DFT results

Compound; Case; Theory; Remark; Solution energy per atom at the energetically most favourable site, relative to F2(g) [eV]
one additional F atom incorporated in an amorphous Ru37Ta37N26 matrix; in one cell, at the most stable site, with nearby atoms Ta 2.21, Ta 2.22, N 2.53, Ta 2.55 Å away, without zero-point energy; r2SCAN; "not checked against measurements; a learned potential made the glass"; -4.26